Calculated properties

PN2F5 (Immm) | HSE06+D3(BJ) | computed E_gap: 9.43 eV